r²SCAN+rVV10 gives As$_{2}$STb$_{3}$ in C2/m, no. 12 an atomic volume of 23 Å^3/atom.
r2SCAN gives Dy$_{6}$Ni$_{2}$Sn in Immm, no. 71 an atomic volume of 25 Å^3/atom.